{"formula": "VMoC", "sg": "P3m1", "xc": "WC", "density of states within about 0.2 eV of the Fermi energy [states/eV per atom]": 0.473, "mean Fermi velocity ⟨v_F⟩ [10⁵ m/s]": 4.715}
{"formula": "NbMo2Al", "sg": "P4/mmm", "xc": "PBEsol", "elastic stiffness c13 [GPa]": 147.2, "elastic stiffness c33 [GPa]": 383.4, "elastic stiffness c44 [GPa]": 67.18, "polarization-averaged intraband plasma energy [eV]": 4.825, "basal-plane Drude plasma energy ħω_p [eV]": 3.571, "c-axis unscreened plasma energy [eV]": 6.657}
{"formula": "zinc-blende BP", "case": "[111] axis strained uniaxially by +1.2%", "xc": "GFN1-xTB (tight binding)", "total energy per atom referenced to zero strain [meV/atom]": 1.901, "applied uniaxial stress (σ > 0 for tension) [GPa]": 4.207}
{"formula": "rock-salt MgO", "case": "(001) in-plane biaxial strain of +2.4%", "measured": "unstrained MgO (Fm-3m): band gap 7.83 eV", "xc": "GW (G0W0@PBE)", "calculated energy band gap [eV]": 6.72}